MgCdPd3Si (R3m) by r2SCAN meta-GGA => density of states within about 0.2 eV of the Fermi level 0.195 states/eV per atom
Sc₂TiCu₃ (Cmmm, No. 65) by HSE06 hybrid DFT => density of states within about 0.2 eV of the Fermi level 0.499 states/eV per atom, spin polarisation near the Fermi level -10.58 %, largest spin moment on one atom 1.366 μB
Cu₂IrMg (P4/mmm, No. 123) by r2SCAN meta-GGA => density of states within about 0.2 eV of the Fermi level 0.511 states/eV per atom, mean Fermi velocity 5.252 10⁵ m/s
ZrMoSe₃Te (P3m1, No. 156) by HSE06 hybrid DFT => density of states within about 0.2 eV of the Fermi level 0.235 states/eV per atom
LaYAgMg (P4mm) by HSE06 hybrid DFT => density of states within about 0.2 eV of the Fermi level 0.686 states/eV per atom, mean Fermi velocity 3.620 10⁵ m/s
AlSb (P63/mmc) by AM05 (remark: doubtful) => density of states within about 0.2 eV of the Fermi level 0.347 states/eV per atom
Cr3N2 (R-3m), -0.8% uniaxial strain along [1-100] by r²SCAN+rVV10 => density of states within about 0.2 eV of the Fermi level 0.689 states/eV per atom, energy relative to the unstrained cell 0.876 meV/atom, uniaxial stress, positive in tension -4.169 GPa
InGa₂N₂As (Imm2, No. 44), biaxial ε∥ = +0.75%, (001) plane by DFT (PBEsol) => density of states within about 0.2 eV of the Fermi level 0.150 states/eV per atom, energy relative to the unstrained cell 0.775 meV/atom, mean in-plane stress, positive in tension 0.969 GPa
Ti₃Zn₂Cd (Cmmm, No. 65), constrained to the Ti₃Zn₂Ga lattice by r²SCAN+D3(BJ) => density of states within about 0.2 eV of the Fermi level 0.510 states/eV per atom, spin polarisation near the Fermi level 7.01 %, largest spin moment on one atom 0.760 μB
MnAu₅ (Cmmm, No. 65) by WC => density of states within about 0.2 eV of the Fermi level 0.394 states/eV per atom, spin polarisation near the Fermi level -22.66 %, largest spin moment on one atom 4.105 μB
La₂InGa₃Al₄ (Amm2, No. 38), under uniaxial strain of +0.8% in the [001] direction by r2SCAN meta-GGA => density of states within about 0.2 eV of the Fermi level 0.493 states/eV per atom, energy relative to the unstrained cell 0.294 meV/atom, uniaxial stress, positive in tension 0.462 GPa
SnTe (Pnma), at 4 GPa by rev-vdW-DF2 => density of states within about 0.2 eV of the Fermi level 0.086 states/eV per atom
Hf2TiN2 (R-3m), +3.38% shear strain between [0001] and [1-100] by BEEF-vdW (remark: doubtful: the average over energy may be far from the value at the Fermi level itself, and can even change the other way) => density of states within about 0.2 eV of the Fermi level 0.489 states/eV per atom
In₂AlNAs₂ (Cm, No. 8) by DFT (PBEsol) => density of states within about 0.2 eV of the Fermi level 0.033 states/eV per atom
WMo (Cmmm, No. 65) by AM05 => density of states within about 0.2 eV of the Fermi level 0.540 states/eV per atom, mean Fermi velocity 7.773 10⁵ m/s
NiB (I4₁/amd, No. 141) by SCAN => density of states within about 0.2 eV of the Fermi level 0.555 states/eV per atom, energy relative to the Cmcm structure 16.92 meV/atom
TiPdIn (P63/mmc), on the lattice of TiPdAl by HSE12 => density of states within about 0.2 eV of the Fermi level 0.402 states/eV per atom
Ag (Fm3̄m, No. 225), biaxial ε∥ = +3%, (111) plane by SCC-DFTB (tight binding) => density of states within about 0.2 eV of the Fermi level 0.336 states/eV per atom, mean Fermi velocity 11.71 10⁵ m/s, energy relative to the unstrained cell 12.94 meV/atom, mean in-plane stress, positive in tension 3.521 GPa
YV₂Ga₂ (I4/mmm, No. 139), P = 15 GPa by DFT (PBEsol) => density of states within about 0.2 eV of the Fermi level 0.904 states/eV per atom
SrMg₂Ag₃ (P6/mmm, No. 191) by SCAN => density of states within about 0.2 eV of the Fermi level 0.378 states/eV per atom
TaMoCoPt (Pmmm, No. 47) by MN12-SX => density of states within about 0.2 eV of the Fermi level 0.341 states/eV per atom, mean Fermi velocity 8.626 10⁵ m/s
NiCuIn4 (I422) by DFT-LDA (remark: doubtful) => density of states within about 0.2 eV of the Fermi level 0.456 states/eV per atom
CaLaZnIn (F4̄3m, No. 216) by MS-PBEl => density of states within about 0.2 eV of the Fermi level 0.463 states/eV per atom, mean Fermi velocity 4.769 10⁵ m/s
TiHf₂NbC₄ (Pmm2, No. 25), constrained to the TiTa₂NbC₄ lattice by HSE06 hybrid DFT => density of states within about 0.2 eV of the Fermi level 0.160 states/eV per atom